DFT results

HISS run on V_O with added N near the a-Al2O3/a-InGaZnO4 interface, distance from interface 1 into the amorphous InGaZnO4: 1.5 Å (remark: one site in one model; a nearby site is lower; a lower state of another sort isn't counted; a lower structure may be missing; the passivant doesn't stay bonded at the defect; includes a wider rearrangement of the stack; its depth differs with its charge; not checked against measurements) finished: E_b(N) at E_F = E_V of a-InGaZnO4 (vs. free N atom, E_b > 0 means bound) = 9.68 eV, energy required to remove the N atom to a free atom, with the Fermi level at midgap of amorphous InGaZnO4 = 4.35 eV
HSE06 on r2SCAN geometries run on amorphous In-Ga oxide (In:Ga = 1:2), Ga atom (bonded to 4 O; 3.13 Å from the defect) at an O vacancy holding two H (charge 0; as two H on metals; the missing O was bonded to 1 In and 2 Ga; nearest metals Ga at 2.0 Å, Ga at 2.2 Å, In at 2.3 Å, Ga at 2.8 Å and Ga at 3.5 Å) (remark: such values missed their lab check; a learned potential made the glass) finished: ⁷¹Ga quadrupole coupling C_Q (eQV_zz/h) = 26.4 MHz
optB88-vdW//rev-vdW-DF2 run on the reaction Al(CH3CH(CH2)CH3)2(MeCp)* → Al(CH3CH(CH2)CH3)2* + (MeCp)* on Al-terminated D023-ZrAl3(110) (remark: the same calculation in rev-vdW-DF2 missed its lab check) finished: transition-state energy relative to the adsorbed reactant = 0.15 eV, transition-state energy referenced to the vapor-phase reactant = -1.27 eV
HSE06 run on Si dangling bond (backed by two Si and one O) with added O near the interface of HfO2/SiO2 on Si(001), 0.6 Å into the silicon from its upper (001) interface with SiO2 (interface 1) (remark: one site in one model; the site was built around H, so may be tight; a lower structure may be missing; the passivant also bonds to other atoms; the defect moves or rebonds away from this site; not checked against measurements) finished: dissociation energy for release of a free O atom, defect charge q = +1 in both initial and final states = 6.71 eV, binding energy E_b with respect to a free O atom (E_F at the Si VBM, E_b > 0 if bound) = 6.71 eV, E_bind (isolated O atom reference, E_F = E_V + E_g/2 of Si, > 0 if bound) = 6.55 eV